DFT (r2SCAN) predicts that a Zn atom (bonded to 4 O; to 5 O without the defect; 3.42 Å from the defect) at an O vacancy holding one H (charge -1; as H on metal; the missing O was bonded to 2 In, 1 Ga and 1 Zn; nearest metals Zn at 1.6 Å, In at 2.0 Å, In at 2.7 Å, Ga at 3.3 Å and Zn at 3.4 Å) in low-density non-crystalline InGaZnO4 (mass density 5.53 g/cm³) (remark: such values missed their lab check; a learned potential made the glass; metals trap two of the electrons, and in HSE06 such forms are almost never as stable as charge +1; includes a lasting rearrangement of the glass; the sign means little, as η is near 1) has a nuclear quadrupole coupling constant C_Q of ⁶⁷Zn of -20.7 MHz and a quadrupolar asymmetry parameter ηQ of 0.90.

r2SCAN+rVV10 gives the band of the O-H stretch of OH bonded to Si (one mode per cell) at the reacting site after the step O-H* + SiH3(NiPr2) → O-SiH3* + HNiPr2 on α-cristobalite SiO2(101) with 4.9 single silanols per nm² (1.6 nm² cell) (remark: such values missed their lab check in r2SCAN+rVV10; the product may have lower forms) a ν̃_harm of 3806 cm-1, an anharmonic frequency (Morse estimate) of 3618 cm-1 and a harmonic wavenumber with deuterium substituted for hydrogen of 2772 cm-1.